First-principles data

With r2SCAN+rVV10, we obtain for the 2D heterostructure HfSSe/Sb2Te3 an interfacial binding energy (E_b) of 14.52 meV/Å², an interlayer spacing of 3.499 Å and an interface dipole Δ of 0.145 eV.
Calculations on ZnS(110) (F-43m) on top of YF3(010) (Pnma) with r2SCAN+rVV10 with HSE06 band edges yield a valence band offset (ZnS relative to YF3) of 4.06 eV and a conduction band offset (ZnS relative to YF3) of -2.85 eV.
With r2SCAN+rVV10, we obtain for Cu3Ge(001) (Pmmn) deposited on MgGeO3(110) (C2/c) a shortest distance across the interface of 2.00 Å and an interface dipole Δ of 0.65 eV.
Calculations on a Mo contact to InAlP2(001) with r²SCAN yield a specific interfacial energy of 0.68 J m⁻².
Calculations on GaSb(110) (F-43m) on top of AlSb(110) (F-43m) with r2SCAN+rVV10 with HSE06 band edges yield a valence band offset (GaSb relative to AlSb) of 0.52 eV. Experiment gives the interface of GaSb with AlSb a valence band offset of 0.4 eV (in size).
With r2SCAN+rVV10 with HSE06 band edges, we obtain for monolayer MoSSe (Se side down) on Al(111) (remark: this method failed a lab check: a barrier's change between two contacts, against spectra) an n-type SBH of 0.695 eV and a p-type SBH of 1.252 eV.
With r²SCAN, we obtain for SiO2(amorphous)/HfO2(largely crystalline) with a layer of BeO_x (remark: a learned potential made the glass) a thickness increase of 1.137 Å and a ΔE per cation vs. crystalline oxide of 0.498 eV.
With r2SCAN+rVV10, we obtain for Hf(0001) (P63/mmc) deposited on BaCu2O2(100) (I41/amd) a shortest distance across the interface of 1.98 Å and an interface dipole Δ of 2.43 eV.
With r2SCAN+rVV10 with HSE06 band edges, we obtain for the Ti2InN(0001) (P63/mmc)/SiSe2(010) (Ibam) interface (remark: this method failed a lab check: a barrier's change between two metals on one substrate) an n-type SBH of 1.41 eV and a p-type SBH of 1.25 eV.
Calculations on Sc0.9Mg0.1O1.45/InP with r2SCAN with hybrid band edges (remark: a learned potential made the glass; this method failed its lab check) yield an electron injection barrier of 2.649 eV and a hole injection barrier of 1.986 eV.
With r2SCAN+rVV10, we obtain for PrOCl(001) (P4/nmm) deposited on NaYS2(10-14) (R-3m) a work of separation of 0.66 J m⁻², a shortest distance across the interface of 2.68 Å and an interface dipole Δ of 0.55 eV.
Calculations on LaOF(100) (P4/nmm) deposited on Ni(110) (Fm-3m) with r2SCAN+rVV10 (remark: an idealized interface; this method failed its lab check) yield an inverse areal capacitance of the interface with ions held fixed of -0.2 m²/F and a clamped-ion EOT penalty of -0.1 Å.